Computed values

Task: estimate the r2SCAN result for CuSnSbO6 (space group P42nm).
Answer: bulk modulus 199 GPa

Q: What does HSE06 give for Sr2HfNbO6 (space group C2/m)?
A: The calculated least direct gap is 1.11 eV.

Task: estimate the r2SCAN result for Cu11Ga9 (space group C2/m).
Answer: mean Bader charge (Cu) -0.19 e and mean Bader charge (Ga) 0.23 e

Q: What does r2SCAN give for Ti4InC2Se (space group P-6m2)?
A: The electrons per atom (filled shells, C 2p) is 3.4, the band centre from the Fermi level (filled shells, C 2p) is -3.53 eV, the electrons per atom (filled shells, Se 4p) is 4.6 and the band centre from the Fermi level (filled shells, Se 4p) is -4.74 eV.

Task: estimate the r2SCAN result for Ca2Zn2Ga (space group C2/m).
Answer: colour CIELAB (L*) 82, colour CIELAB (a*) -1, colour CIELAB (b*) 8 and colour CIELAB (C*) 8

Q: What does r2SCAN give for Hf4AsP3 (space group R-3m)?
A: The volume is 18 Å³ per atom.

Q: What does r2SCAN give for Ca4ScZn5 (space group P4/mmm)?
A: The elastic constant (C11) is 65.4 GPa, the elastic constant (C12) is 33.3 GPa, the elastic constant (C13) is 30.3 GPa, the elastic constant (C33) is 66.0 GPa, the elastic constant (C44) is 38.3 GPa and the elastic constant (C66) is 41.3 GPa.

Q: What does r2SCAN give for ScZr2Au (space group P4mm)?
A: The mean Bader basin volume (Sc) is 13.1 Å³, the mean Bader basin volume (Zr) is 23.2 Å³ and the mean Bader basin volume (Au) is 27.1 Å³.

Q: What does r2SCAN give for Ni3AuBi8 (space group R-3)?
A: The interband ε2 (3 eV) is 15 and the interband ε2 (5 eV) is 5.5.

Task: estimate the r2SCAN result for BaPtGe2 (space group Cmcm).
Answer: elastic constant (C44) 38.8 GPa, elastic constant (C55) 32.6 GPa and elastic constant (C66) 44.2 GPa

Q: What does r2SCAN give for VRh5Zn2 (space group I4/mmm)?
A: The interband ε2 (0.5 eV) is 68, the interband ε2 (0.75 eV) is 80, the interband ε2 (1 eV) is 73, the interband ε2 (1.25 eV) is 65, the interband ε2 (1.5 eV) is 65 and the interband ε2 (2 eV) is 42.

Task: estimate the r2SCAN+rVV10 result for C7H4EuO5P (space group Pna21).
Answer: mean Bader basin volume (Eu) 15.3 Å³, mean Bader basin volume (H) 5.5 Å³, mean Bader basin volume (C) 10.3 Å³, mean Bader basin volume (P) 3.4 Å³ and mean Bader basin volume (O) 17.2 Å³

Q: What does r2SCAN give for CaMgPd2 (space group P4/mmm)?
A: The states at the Fermi level is 0.30 per eV per atom.

Task: estimate the r2SCAN result for Ra2AgF8 (space group Immm).
Answer: energy of formation -2.7 eV per atom

Q: What does r2SCAN give for V4WMo3 (space group Pmmm)?
A: The width of hyperbolic range is 0.00 eV and the mean interband ε2 from 800 to 2500 nm is 32.

Task: estimate the r2SCAN+rVV10 result for SrAg2GeSe4 (space group Pmn21).
Answer: electron density of states mass 0.17 m_e, effective density of conduction states at 300 K 1.8e+18 per cm³, distance to the next conduction band 0.80 eV, hole mass 0.73 m_e, hole density of states mass 0.85 m_e and effective density of valence states at 300 K 2e+19 per cm³